PBEsol gives Mg$_{3}$CdS$_{2}$Te$_{2}$ [Pm, no. 6] (-1.5% equibiaxial strain in (001)) a strain energy per atom of 3.094 meV atom⁻¹ and a mean in-plane stress (negative in compression) of -1.199 GPa. r2SCAN gives AlGaZnS$_{2}$O$_{2}$ [C2, no. 5] (+2% equibiaxial strain in (001)) a strain energy per atom of 6.885 meV atom⁻¹ and a mean in-plane stress (negative in compression) of 3.249 GPa. GFN1-xTB (tight binding) gives TiO$_{2}$-B (ε_[001] = +0.5%, uniaxial) a strain energy per atom of 0.170 meV atom⁻¹ and a uniaxial normal stress (compression negative) of 0.972 GPa. SG4 predicts that the Ir-Pt-Sn compound IrPtSn$_{4}$ [P4/mmm, no. 123] (+0.8% equibiaxial strain in (001)) has a strain energy per atom of 1.567 meV atom⁻¹ and a mean in-plane stress (negative in compression) of 1.501 GPa. GFN1-xTB (tight binding) gives β-Ga$_{2}$O$_{3}$ [C2/m, no. 12] (+2.4% equibiaxial strain in (100)) a strain energy per atom of 4.465 meV atom⁻¹ and a mean in-plane stress (negative in compression) of 2.360 GPa. PBEsol predicts that TlSe-type GaInTe$_{2}$ (+2% equibiaxial strain in (110)) has a strain energy per atom of 4.534 meV atom⁻¹ and a mean in-plane stress (negative in compression) of 1.224 GPa. r2SCAN+rVV10+SOC gives Na$_{2}$Pb$_{2}$S$_{3}$ (sodium lead sulfide) [C2/m, no. 12] (ε_[001] = +0.75%, uniaxial) a strain energy per atom of 0.124 meV atom⁻¹ and a uniaxial normal stress (compression negative) of 0.190 GPa. GFN1-xTB (tight binding) gives Sn$_{4}$SiGe$_{5}$ [Imm2, no. 44] (-2% equibiaxial strain in (010)) a strain energy per atom of 4.939 meV atom⁻¹ and a mean in-plane stress (negative in compression) of -1.492 GPa.